DFT results

| Crystal | System | Method | Remark | Result |
|---|---|---|---|---|
| otherwise H-terminated Si(001)-(2×1) with rebonded SB steps | reaction GeH2(g) → GeH2* (addition to dangling bonds; the Ge atom bridges the two sites) at two neighbouring rebonded atoms at a step's foot (bare Si and bare Si), cell cross-section 4.73 nm² parallel to the surface | RPBE//r²SCAN+rVV10 | not checked against measurements; its electronic state is in doubt; one of the step's bonds has already formed | adsorption energy before reaction (negative if bound) -1.63 eV |
| (101) surface of α-cristobalite SiO2 with 4.9 Q³ silanols per nm² | reaction O-H* + GeCl4 → O-GeCl3* + HCl (first ligand exchange), calculated in a cell of 1.63 square nanometers | HSE06-D3(BJ)//r²SCAN+rVV10 with a CCSD(T) cluster correction | not checked against measurements | adsorption energy before reaction (negative if bound) -0.48 eV; reaction energy (from the separated reactants to the separated products) -0.20 eV; reaction energy (from the separated reactants to the adsorbed products, before desorption) -0.60 eV; desorption energy of the gaseous product 0.40 eV |
| H-covered 4H-SiC(000-1) with bilayer steps, apart from the reacting sites | reaction GeH4(g) → GeH3* + H* (dissociative adsorption) at two neighbouring atoms of a step's edge (bare Si and bare Si), cell cross-section 2.62 nm² parallel to the surface | HSE06-D3(BJ)//r²SCAN+rVV10 | not checked against measurements; a structure isn't fully relaxed; its electronic state is in doubt | adsorption energy before reaction (negative if bound) -0.36 eV; reaction energy (from the separated reactants to the product) -3.45 eV |
| F-terminated Si0.5Ge0.5(100)-(2×1) surface with one F per dimer atom | etch step (*Ge)2(*GeF)SiF + HF(g) → (*Ge)2SiF2 + *GeHF (HF breaking the Si-Ge dimer bond), starting geometry around one Si atom: Si-F bond of 1.59 Å, Si-Ge bonds of 2.38, 2.39 and 2.46 Å, in a cell of 1.22 nm² | ωB97M-V//r²SCAN+rVV10 | not checked against measurements; one random arrangement of the alloy | adsorption energy before reaction (negative if bound) -0.43 eV; reaction energy (from the separated reactants to the product) -1.81 eV |
| Br-terminated Ge(001)-(2×1) | reaction H(g) + Br* → HBr(g) (abstraction by a radical) at a surface Ge atom, cell cross-section 2.56 nm² parallel to the surface | HSE06-D3(BJ)//r²SCAN+rVV10 | not checked against measurements | adsorption energy before reaction (negative if bound) -0.03 eV; reaction energy (from the separated reactants to the separated products) -0.62 eV; reaction energy (from the separated reactants to the adsorbed products, before desorption) -1.01 eV; desorption energy of the gaseous product 0.38 eV |
| (010)-oriented β-Ga2O3 with a hydroxylated surface, 5.8 terminal and 5.8 bridge-bonded OH per nm² | reaction OH* + EtSH → SEt* + H2O (surface group's replacement), cell cross-section 1.37 nm² parallel to the surface | ωB97M-V//r²SCAN+rVV10 | not checked against measurements | adsorption energy before reaction (negative if bound) -0.74 eV; reaction energy (from the separated reactants to the separated products) -0.21 eV; reaction energy (from the separated reactants to the separated products, at the best site found) -0.34 eV; reaction energy (from the separated reactants to the adsorbed products, before desorption) -0.78 eV; desorption energy of the gaseous product 0.56 eV |
| adsorbate-free α-Al2O3(0001) surface | reaction MoCl5 → MoCl4* + Cl* (dissociative adsorption), cell cross-section 1.37 nm² parallel to the surface | rev-vdW-DF2//r²SCAN+rVV10 | not checked against measurements | adsorption energy before reaction (negative if bound) -2.90 eV; reaction energy (from the separated reactants to the product, at the best site found) -3.34 eV |
| hydroxylated bixbyite Y2O3(111) surface with a bridging OH density of 3.1 nm⁻² | reaction OH* + aniline → NHPh* + H2O (surface group's replacement), cell cross-section 1.94 nm² parallel to the surface | ωB97M-V//r²SCAN+rVV10 | not checked against measurements | adsorption energy before reaction (negative if bound) -1.47 eV; reaction energy (from the separated reactants to the separated products, at the best site found) 0.16 eV |
| pristine Co(0001) surface | reaction aniline → NHPh* + H* (dissociative adsorption), cell cross-section 0.84 nm² parallel to the surface | RPBE//r²SCAN+rVV10 | not checked against measurements | adsorption energy before reaction (negative if bound) 0.23 eV; reaction energy (from the separated reactants to the product) 0.63 eV; reaction energy (from the separated reactants to the product, at the best site found) 0.34 eV |
| pristine Cu(111) surface | reaction H2 → H* + H* (dissociative adsorption), cell cross-section 0.88 nm² parallel to the surface | rev-vdW-DF2//r²SCAN+rVV10 | not checked against measurements | adsorption energy before reaction (negative if bound) -0.03 eV; reaction energy (from the separated reactants to the product) -0.05 eV; reaction energy (from the separated reactants to the product, at the best site found) -0.42 eV |
| bare amorphous HfO2 | ligand transfer O* + Hacnac → O-H* + acnac* (acnac = 4-iminopent-2-en-2-olate), which hands acnac to a top Hf atom (originally bonded to 5 O), 1.19 nm² cell | r²SCAN+rVV10 | not checked against measurements; one patch of a glass that a learned potential made | adsorption energy before reaction (negative if bound) -2.52 eV; reaction energy (from the separated reactants to the product) -2.10 eV; reaction energy (from the separated reactants to the product, in the surface's lowest form found) -3.05 eV |
| rutile-structured SnO2 (110) surface without adsorbates | etch step CH3Cl(g) → CH3 (on 1 O) + Cl (on 1 Sn) (CH3Cl breaking its C-Cl bond), computational cell spanning 1.29 nm² in the surface plane | HSE06-D3(BJ)//r²SCAN+rVV10 | not checked against measurements; sensitive to the slab's thickness | adsorption energy before reaction (negative if bound) -0.98 eV; reaction energy (from the separated reactants to the product) -2.23 eV |